Calculations on Pd<sub>6</sub>CrV (P4/mmm) with r2SCAN yield a calculated band gap of 0.00 eV.

Calculations on NaC2O2 (P21/c) with r2SCAN yield a mean electron mass of 3.30 electron masses.